First-principles data

DFT (PBEsol) run on Al2In2PSb3 [#160] finished: formation energy from the elements = -0.10 eV/atom
DFT (PBEsol) run on Ga3PSb2 [#44] finished: lowest ω_opt(Γ) (< 0 if imaginary) = 51.47 cm⁻¹, κl,avg (300 K) = 17.88 W/m·K, κl,avg (300 K, no isotope scattering) = 18.33 W/m·K
HSE06 hybrid DFT run on MgNbNi2 [#123] finished: theoretical band gap = 0.00 eV
DFT-LDA run on Ga5P4As [Imm2] finished: direction-averaged hole mass mh (harmonic mean) = 0.198 mₑ
MACE-MPA-0 (machine-learned potential) run on As2LiSb [#122] finished: cell volume per atom = 26.7 Å^3/atom
r2SCAN meta-GGA run on Al2NP [#156] finished: lowest ω_opt(Γ) (< 0 if imaginary) = 87.90 cm⁻¹
r2SCAN meta-GGA run on In2PbRb2Sn [#99] (remark: doubtful) finished: density of electronic states g(E) within roughly 0.4 eV on either side of the Fermi level = 0.240 states/eV per atom
PET-OMat-S (machine-learned potential) run on MgSc2Pd3 [P4/mmm], +3.6% uniaxial strain along [110] finished: cell volume per atom = 17.8 Å^3/atom
r2SCAN meta-GGA run on C4HfNbTa2 [#10] finished: formation energy from the elements = -0.85 eV/atom
PET-OMAD-S (machine-learned potential) run on InIr2Zr [#225] finished: cell volume per atom = 16.9 Å^3/atom
r2SCAN meta-GGA run on Ba2AuO2F [R-3m] (remark: doubtful) finished: direction-averaged hole mass mh (harmonic mean) = 4.090 mₑ
DFT (PBEsol) run on Cd2Hg2Se3Te [#115] finished: formation energy from the elements = -0.36 eV/atom
DFT (PBEsol) run on As4GaIn3 [#115], biaxially strained by +1.5% in the (110) plane, cell otherwise fixed (remark: without LO-TO splitting) finished: ω_max(Γ) = 234 cm⁻¹
r2SCAN meta-GGA run on m-LaNbO4, ε_biax = +2% in the (010) plane finished: maximum first-shell bond length around oxygen = 1.906 Å, strain perpendicular to the (010) plane = -1.548 %
DFT (PBEsol) run on AgIn2Sb [#8] finished: formation energy from the elements = 0.07 eV/atom
r2SCAN meta-GGA run on InPdPt [#12], +5.4% shear deformation between [010] and [001] finished: density of electronic states g(E) within roughly 0.2 eV on either side of the Fermi level = 0.311 states/eV per atom, energy difference ΔE with respect to the unstrained lattice = 9.490 meV/atom, tangential stress = 3.416 GPa
r2SCAN meta-GGA run on Al5C3N [#186], ε_[11-20] = -1%, uniaxial finished: static relative permittivity = 13.8
DFT (PBEsol) run on Ti5Au [Cmmm] finished: formation energy from the elements = -0.18 eV/atom
DFT (PBEsol) run on TiPtNi2 [P4/mmm] (remark: without LO-TO splitting) finished: ω_max(Γ) = 245 cm⁻¹
DFT-LDA run on AsB2P [#115], at p = 8 GPa finished: cell volume per atom = 11.7 Å^3/atom
SevenNet-0 (machine-learned potential) run on Cl4Cs2Yb [#139], at p = 1.5 GPa finished: lowest ω_opt(Γ) (< 0 if imaginary) = 35.19 cm⁻¹
PET-OMat-S (machine-learned potential) run on InLaS3 [#62] finished: Hill shear modulus = 22.90 GPa, polycrystalline Young's modulus (Hill) = 61.15 GPa, highest Γ-point phonon frequency of the simulation cell = 304.3 cm⁻¹, Hill-averaged Poisson ratio = 0.335, speed of sound (longitudinal, polycrystalline) = 4.362 km/s, S-wave velocity of the polycrystalline material = 2.171 km/s
DFT (PBEsol) run on S2SeTeZn4 [#8] (remark: doubtful) finished: average high-frequency dielectric constant = 7.171, isotropically averaged refractive index n(λ → ∞) = 2.678
TM run on Sc2HfPt2 [P-3m1] finished: density of electronic states g(E) within roughly 0.2 eV on either side of the Fermi level = 0.585 states/eV per atom
vdW-DF-cx run on Sc2HfInC [P4/mmm] finished: lowest ω_opt(Γ) (< 0 if imaginary) = 123.0 cm⁻¹
DFT (PBEsol) run on Hf2O8SiTi [#119] finished: theoretical Eg^dir = 3.803 eV
PBEsol+DMFT run on AgCMnSc2 [#123] finished: largest paramagnetic-state d-shell local moment at long times = 2.506 μ_B, largest instantaneous d-electron local moment = 2.945 μ_B
BLYP run on AgCu2Ga [P4/mmm] finished: formation energy from the elements = 0.06 eV/atom
r2SCAN meta-GGA run on Sc3Ni2Cd [P4/mmm] finished: bulk modulus B = 94 GPa
mBEEF run on vacancy-ordered double perovskite Cl6Cs2Te finished: formation energy from the elements = -1.56 eV/atom
PET-OMat-S (machine-learned potential) run on CaCuSiGe2 [I4mm] finished: Hill shear modulus = 19.82 GPa, polycrystalline Young's modulus (Hill) = 54.37 GPa, stiffness matrix element C11 = 82.69 GPa, stiffness matrix element C12 = 74.20 GPa, stiffness matrix element C13 = 52.76 GPa, stiffness matrix element C33 = 110.6 GPa
revTPSS run on AsMgSbSn [#160] (remark: doubtful: it includes the strain energy of another functional's geometry) finished: formation energy from the elements = -0.23 eV/atom